{"compound": "MgPb3", "space_group": "Pm-3m", "method": "PET-OMat-S (machine-learned potential)", "bulk modulus [GPa]": 40}